DFT results

* FeMnNi (P3m1), neutral Ni-site vacancy, supercell size: 27 atoms, reference: pure elements: r²SCAN (remark: doubtful: it includes the strain energy of another functional's geometry) formation energy -0.94 eV
* NbSe$_4$Y (P2/m), 2D form, 1L: PBE+D3(BJ) cleavage energy 0.50 J/m²